Y4Zn3In in R-3m, #166, face: (1 0 0) / DFT-r2SCAN / γ_(100) for the most stable termination 1.22 J/m^2
Y2CuSb4 in P-4m2, #115 / r²SCAN+rVV10 / formation enthalpy -0.80 eV per atom
(010) NbFeGe surface in P-62m, #189 / DFT-r2SCAN / surface energy σ 2.24 J/m^2
BiInTe3 in P2_1/m, #11, O at an interstitial site / r²SCAN+rVV10, against HSE06's band edges / acceptor ionization energy 0.42 eV / depth of the defect's deepest level from the nearer band edge 0.28 eV
(20-1) Cu2ZrTe3 surface in C2/m, #12 / DFT-PBEsol / WF 4.44 eV
(10-13) Mg2TiIr3 surface in P-3m1, #164 / DFT-r2SCAN / WF 4.36 eV
Ti2Ta2In in R-3m / DFT-r2SCAN / net magnetic moment μ 0.00 μB per atom
(11-20) ordered Bi2Te1.5S1.5 surface in R3m, #160 / the study of adsorption in HSE06+D4 (starting from r²SCAN+rVV10's structures) / ΔE_ads(CO) at the HSE06-D4 level -0.29 eV